Calculated properties

We ran r²SCAN+rVV10 on SnGeTe3 (P-31m) and found that its elastic modulus C33 is 28.72 GPa, its elastic modulus C44 is 8.09 GPa and its Hill-averaged Poisson ratio is 0.317.